Computed values

ScPtSn in No. 186
functional: DFT (PBEsol)
bulk modulus B_0: 110 GPa